crystal; case; functional; remark; σ of the defect formation energy E^f over all sampled sites for q = +1 [eV]
substitutional F at the O site in amorphous In₂O₃; at E_F = E_CBM, against ½F₂ and ½O₂; HSE06 (relaxed in HSE06); "a learned potential made the glass; not checked against measurements; some sites trap no further electrons"; 0.34